First-principles data

DFT (r2SCAN) predicts that a two-dimensional crystal of Se6SnTiZr has a calculated largest gap near EF of 0.451 eV and a calculated E_LUMO − E_HOMO of 0.451 eV.
PBE0+D3(BJ)-ATM gives AlCu2InO4 (space group P-3m1) a calculated largest gap near EF of 2.762 eV and a calculated E_LUMO − E_HOMO of 2.762 eV.
LAK gives AlAs a calculated largest gap near EF of 2.158 eV and a calculated E_LUMO − E_HOMO of 2.158 eV. Experiment gives it a band gap of 2.23 eV (sphalerite, 298 K).
rSCAN gives As3In4P (space group Amm2) a calculated largest gap near EF of 0.277 eV and a calculated E_LUMO − E_HOMO of 0.277 eV.